PBEsol run on Nb2Co3Al [P63/mmc], (10-10) surface, 12.6 Å film finished: workfunction = 4.36 eV
r²SCAN run on Al2 Ni1 Ti1(001) surface [Cmcm, orthorhombic], 15.6 Å thick film finished: surface energy per unit area = 2.33 J/m²
r²SCAN run on Ag3 La1 Sb2 [P-3m1, trigonal] finished: ΔHf = -0.50 eV per atom
PBEsol run on Al4 Ba1 S6 Se1 [P1, triclinic], widely separated impurity pair (remark: doubtful: the reference from which the result counts may be unsound) finished: pair binding energy (negative = bound) = -0.018 eV
r2SCAN-L run on neptunium monotelluride (NpTe) [Fm-3m, cubic] (remark: doubtful: it includes the strain energy of another functional's geometry) finished: ΔHf = -1.03 eV per atom
PBEsol run on As1 Bi1 Li2 Mg2 [P-4m2, tetragonal], Cd on the Mg site, 1-in-8 replacement finished: energy of substitution = 0.70 eV
WC run on Cu3 Fe2 Ni3 [Cmmm, orthorhombic] (remark: doubtful: it includes the strain energy of another functional's geometry) finished: ΔH_mix relative to Ni3Cu5 (Cmmm) and Ni3Fe5 (Cmmm) = 50.17 meV atom⁻¹
HISS run on Rb2PdH4 [P42/mnm] finished: calculated Eg^dir = 4.865 eV
HISS run on Ag2 K1 P2 Rb3 [Pm, monoclinic] finished: calculated widest gap in the density of states around EF = 1.968 eV, calculated energy gap between occupied and unoccupied states = 1.968 eV
PBEsol run on Sc2 Zn1(100) surface [Pnma, orthorhombic], 12.3 Å thick film finished: density of states N(E) averaged over approximately EF ± 0.2 eV = 0.954 states/eV per atom
PET-OMat-S (machine-learned potential) run on Cl1 N5 S5 [C2/c, monoclinic], Se on the Cl site, 1-in-4 replacement (remark: doubtful: it includes the strain energy of another functional's geometry) finished: energy of substitution = 2.11 eV
WC run on TaRh [Pmma], (100) surface, 6.8 Å film finished: calculated bandgap energy = 0.00 eV [lab value: bulk TaRh (phase not stated): band gap 0 eV (a metal, no gap)]
PBEsol run on Mo1 Pd4 [R-3m, rhombohedral], neutral Pd vacancy (next to 12 Pd), 35-atom cell, Pd-rich growth conditions finished: formation energy = 1.59 eV
LDA run on cobalt distannide (CoSn2) [I4/mcm, tetragonal], Ge on the Co site, 1-in-8 replacement finished: density of states N(E) averaged over approximately EF ± 0.4 eV = 0.580 states/eV per atom
optPBE-vdW run on Mg14ZrNi [P-6m2], neutral Mg vacancy (next to 10 Mg and 2 Zr), 32-atom cell finished: density of states N(E) averaged over approximately EF ± 0.4 eV = 0.542 states/eV per atom
MACE-MPA-0 (machine-learned potential) run on TiAlBr5Cl [P1] finished: GH = 20.92 GPa, modulus of elasticity (Hill average) = 49.49 GPa, highest Γ-point phonon frequency of the simulation cell = 265.4 cm^-1, VRH Poisson's ratio = 0.183, vL (polycrystal) = 3.674 km s⁻¹, transverse sound velocity vt of the polycrystalline aggregate = 2.289 km s⁻¹
r2SCAN+SOC run on Sb1 Sc5 Sn2 [I4/mcm, tetragonal], neutral Sc vacancy (14-fold site), 32 atoms per supercell, pure elements as reference (remark: doubtful: it includes the strain energy of another functional's geometry) finished: formation energy = 1.53 eV
optB88-vdW run on Lu1 Rh1 Sn1 [P31m, trigonal], neutral Lu vacancy, 27 atoms per supercell, pure elements as reference (remark: doubtful: it includes the strain energy of another functional's geometry) finished: formation energy = 3.24 eV
HSE06 run on Al3 Cu2 Sr4(010) surface [C2/m, monoclinic], 4.0 Å thick film (remark: doubtful: it includes the strain energy of another functional's geometry) finished: surface energy per unit area = 0.68 J/m²
BEEF-vdW run on Al1 Ga1 N2 Ti4(11-20) surface [P-6m2, hexagonal], 7.4 Å thick film (remark: doubtful: it includes the strain energy of another functional's geometry) finished: surface energy per unit area = 2.23 J/m²
HSE06 run on S4 Sn1 Zr1, Bi on the Sn site in a sheet, 1-in-6 replacement (remark: doubtful: the cell isn't fully relaxed) finished: calculated widest gap in the density of states around EF = 1.115 eV, calculated energy gap between occupied and unoccupied states = 0.000 eV
MS-PBEl run on A15 Mo3Ir, Hf on the Mo site, 1-in-24 replacement (remark: doubtful: it includes the strain energy of another functional's geometry) finished: energy of substitution = -0.70 eV
r2SCAN+SOC run on RhSb2 [P21/c], (001) surface, 9.0 Å film (remark: doubtful: it includes the strain energy of another functional's geometry) finished: surface energy per unit area = 0.93 J/m²
HSE06 run on MgScSnN3 [Cc] finished: calculated widest gap in the density of states around EF = 3.408 eV, calculated energy gap between occupied and unoccupied states = 3.408 eV
PBEsol run on B2 Co1 Fe2 Pt1(110) surface [Fmm2, orthorhombic], 3.7 Å thick film finished: calculated bandgap energy = 0.00 eV
r2SCAN+SOC run on Nb3 Rh1(110) surface [Fm-3m, cubic], 4.5 Å thick film finished: workfunction = 4.31 eV
PBEsol run on YbScBi4O8I2 [I4/mmm] finished: ΔHf = -1.85 eV per atom
r²SCAN run on Ag2 Au1 Pd5 [Cmmm, orthorhombic] finished: transverse sound velocity vt of the polycrystalline aggregate = 1.833 km s⁻¹, θD from the mean sound velocity = 245.7 K
r²SCAN run on Ba1 Cu1 Si1 [P213, cubic] finished: density of states N(E) averaged over approximately EF ± 0.4 eV = 0.535 states/eV per atom
HSE12s run on Ga1 N1 O1 Zn1(010) surface [Pmc21, orthorhombic], 11.2 Å thick film finished: calculated Eg^dir = 2.914 eV
MACE-MPA-0 (machine-learned potential) run on Bi1 Mg2 O6 Rh1 [R3, rhombohedral], neutral Mg vacancy (site 2 of 2), 40 atoms per supercell, pure elements as reference finished: formation energy = 5.90 eV
PET-OMat-S (machine-learned potential) run on niobium(IV) carbide (NbC) [P63/mmc, hexagonal], neutral Nb vacancy (site 1 of 2), 48-atom cell, Nb-rich growth conditions finished: formation energy = 4.55 eV